DFT results

MgZnIn [#216] was studied in LDA, where its lowest optical phonon frequency at Γ (imaginary shown as negative) equals 152.0 1/cm.
Within PET-MAD-S 1.6 (machine-learned potential), InGa4P2Sb3 [#160] (at 1 GPa) is found to have a lowest optical phonon frequency at Γ (imaginary shown as negative) of 34.95 1/cm.
La3NiAg2 [#123] was studied in r²SCAN, where its lowest optical phonon frequency at Γ (imaginary shown as negative) equals 26.37 1/cm.
Within GGA-PBEsol, SrCaGe2TeS3 [#6] is found to have a lowest optical phonon frequency at Γ (imaginary shown as negative) of 32.75 1/cm.